Computed values

BLYP predicts that Zn2Au2LaCd (#164) (+2.25% uniaxial strain along [11-20], other dimensions held) has a D(E) averaged from about 0.2 eV below to about 0.2 eV above E_F of 0.551 states/eV per atom.
LDA gives Li3KH4Se4 (#3) a harmonic average of the effective mass of holes over crystal directions of 1.013 m₀.